Simulation summary

## a-Si₃N₄ surface bearing 4.3 NH₂ groups and 4.3 NH groups per nm², MoCl5 adsorbed on a full inhibitor layer of benzenethiol (bound by PhSH + NH2* → C6H5S* + NH3; 3.4 per nm²), less one molecule per cell,, at a gas pressure of 10 Pa, in a 1.16 nm² simulation cell
transition-state theory on optB88-vdW//r2SCAN+rVV10 results
remark: not checked against measurements; one patch of a glass that a learned potential made; the slab has a lower form; with estimated vibrations
log₁₀ of the equilibrium fractional surface coverage of the undissociated molecule at 400 °C, reactions excluded: -4.9

## amorphous SiO₂ surface with an OH density of 4.1 nm⁻², tetrakis(ethylmethylamido)hafnium adsorbed on a full inhibitor layer of trimethoxy(propyl)silane (bound by Si(nPr)(OMe)3 + H* → SiC5H13O2* + CH4O; 2.8 per nm²), less one molecule per cell,, at a gas pressure of 10 Pa, in a 1.45 nm² simulation cell
transition-state theory on rev-vdW-DF2//r2SCAN+rVV10 results
remark: not checked against measurements; crowded by its periodic images; one patch of a glass that a learned potential made; the slab has a lower form; with estimated vibrations
log₁₀ of the equilibrium fractional surface coverage of the undissociated molecule at 250 °C, reactions excluded: -7.7

## bare (111) face of copper, bis(ethylcyclopentadienyl)ruthenium adsorbed on a full inhibitor layer of butylphosphonic acid (bound by BuPO3H2 → PC4H10O3* + ½ H2; 5.4 per nm²), at a gas pressure of 10 Pa, in a 1.48 nm² simulation cell
transition-state theory on rev-vdW-DF2//r2SCAN+rVV10 results
remark: not checked against measurements; with estimated vibrations
log₁₀ of the equilibrium fractional surface coverage of the undissociated molecule at 250 °C, reactions excluded: -10.2

## bare (110) face of tungsten, tetrakis(dimethylamido)zirconium adsorbed, at a gas pressure of 10 Pa, in a 1.13 nm² simulation cell
transition-state theory on r2SCAN+rVV10 results
log₁₀ of the equilibrium fractional surface coverage of the undissociated molecule at 250 °C, reactions excluded: 0.0

## bare Mo(110), benzotriazole adsorbed, 1.12 nm² cell, gas at 10 Pa
transition-state theory on r2SCAN+rVV10 results
log₁₀ of the equilibrium fractional surface coverage of the undissociated molecule at 250 °C, reactions excluded: 0.0

## a-WO₃ surface (4.1 OH nm⁻²) representing the native oxide of tungsten, tetrakis(dimethylamido)hafnium adsorbed on a full inhibitor layer of acetic acid (bound by AcOH + OH* → C2H3O2* + H2O; 3.4 per nm²), at a gas pressure of 10 Pa, in a 1.46 nm² simulation cell
transition-state theory on r2SCAN+rVV10 results
remark: not checked against measurements; may be too low, as electrons probably enter the slab's coarsely sampled conduction band; one patch of a glass that a learned potential made; with estimated vibrations
log₁₀ of the equilibrium fractional surface coverage of the undissociated molecule at 250 °C, reactions excluded: -5.3

## amorphous MoO₃, OH coverage 4.1 nm⁻² (native MoOx model), MoCl5 adsorbed on a full inhibitor layer of butanethiol (bound by BuSH + OH* → C4H9S* + H2O; 4.1 per nm²), at a gas pressure of 10 Pa, in a 1.46 nm² simulation cell
transition-state theory on rev-vdW-DF2//r2SCAN+rVV10 results
remark: not checked against measurements; one patch of a glass that a learned potential made; with estimated vibrations
log₁₀ of the equilibrium fractional surface coverage of the undissociated molecule at 400 °C, reactions excluded: -8.4

## bare (0001) face of ruthenium, RuO4 adsorbed on a full inhibitor layer of butylamine (bound by BuNH2 → C4H10N* + ½ H2; 2.5 per nm²), less one molecule per cell,, at a gas pressure of 10 Pa, in a 1.57 nm² simulation cell
transition-state theory on optB88-vdW//r2SCAN+rVV10 results
remark: not checked against measurements; a better pose may have been missed; the adsorbed precursor has a lower state, perhaps behind a barrier; with estimated vibrations
log₁₀ of the equilibrium fractional surface coverage of the undissociated molecule at 250 °C, reactions excluded: 0.0

## bare (100) face of TiN, bis(ethylbenzene)molybdenum adsorbed on a full inhibitor layer of acetylacetone (enol) (bound by Hacac → C5H7O2* + ½ H2; 3.4 per nm²), less one molecule per cell,, at a gas pressure of 10 Pa, in a 1.78 nm² simulation cell
transition-state theory on optB88-vdW//r2SCAN+rVV10 results
remark: not checked against measurements; its electronic state is in doubt; with estimated vibrations
log₁₀ of the equilibrium fractional surface coverage of the undissociated molecule at 250 °C, reactions excluded: -6.2

## hydroxylated monoclinic ZrO₂(-111) with 4.5 bridging OH nm⁻², tetrakis(dimethylamido)hafnium adsorbed on a full inhibitor layer of trimethoxy(propyl)silane (bound by Si(nPr)(OMe)3 + H* → SiC5H13O2* + CH4O; 2.3 per nm²), less one molecule per cell,, at a gas pressure of 10 Pa, in a 1.33 nm² simulation cell
transition-state theory on ωB97M-V//r2SCAN+rVV10 results
remark: not checked against measurements; with estimated vibrations
log₁₀ of the equilibrium fractional surface coverage of the undissociated molecule at 250 °C, reactions excluded: 0.0

## bare (0001) face of cobalt, HfCl4 adsorbed on a full inhibitor layer of aniline (bound by aniline → C6H6N* + ½ H2; 2.0 per nm²), at a gas pressure of 10 Pa, in a 1.47 nm² simulation cell
transition-state theory on rev-vdW-DF2//r2SCAN+rVV10 results
remark: not checked against measurements; the inhibitors move aside, over an unknown barrier; with estimated vibrations
log₁₀ of the equilibrium fractional surface coverage of the undissociated molecule at 250 °C, reactions excluded: 0.0

## Si(100) (2×1) reconstructed surface with every dimer atom capped by one H, tricarbonyl(2,3-dimethylbutadiene)ruthenium adsorbed, at a gas pressure of 10 Pa, in a 1.18 nm² simulation cell
transition-state theory on ωB97M-V//r2SCAN+rVV10 results
remark: not checked against measurements
log₁₀ of the equilibrium fractional surface coverage of the undissociated molecule at 250 °C, reactions excluded: -8.2

## amorphous Al₂O₃ surface with an OH density of 7.2 nm⁻², MoCl5 adsorbed on a full inhibitor layer of 1,2,4-triazole (bound by triazole + OH* → C2H2N3* + H2O; 2.7 per nm²), less one molecule per cell,, at a gas pressure of 10 Pa, in a 1.11 nm² simulation cell
transition-state theory on rev-vdW-DF2//r2SCAN+rVV10 results
remark: not checked against measurements; one patch of a glass that a learned potential made; the slab has a lower form; with estimated vibrations
log₁₀ of the equilibrium fractional surface coverage of the undissociated molecule at 400 °C, reactions excluded: -2.4

## amorphous HfO₂ surface with an OH density of 6.7 nm⁻², dimethylbis(methylcyclopentadienyl)hafnium adsorbed on a full inhibitor layer of acetic acid (bound by AcOH + OH* → C2H3O2* + H2O; 6.7 per nm²), at a gas pressure of 10 Pa, in a 1.19 nm² simulation cell
transition-state theory on r2SCAN+rVV10 results
remark: not checked against measurements; one patch of a glass that a learned potential made; with estimated vibrations
log₁₀ of the equilibrium fractional surface coverage of the undissociated molecule at 250 °C, reactions excluded: -7.3

## Cu2O(100) with 5.6 bridging OH per nm² (a model of copper's native oxide), tricarbonyl(cycloheptatriene)molybdenum adsorbed, 1.43 nm² cell, gas at 10 Pa
transition-state theory on r2SCAN+rVV10 results
remark: not checked against measurements
log₁₀ of the equilibrium fractional surface coverage of the undissociated molecule at 250 °C, reactions excluded: -5.5

## amorphous Si₂N₂O surface model with NH₂, OH and NH groups at respective areal densities of 1.7, 3.4 and 3.4 nm⁻², MoF6 adsorbed, at a gas pressure of 10 Pa, in a 1.18 nm² simulation cell
transition-state theory on ωB97M-V//r2SCAN+rVV10 results
remark: not checked against measurements; includes a surface proton's move; one patch of a glass that a learned potential made; the slab has a lower form
log₁₀ of the equilibrium fractional surface coverage of the undissociated molecule at 250 °C, reactions excluded: -4.2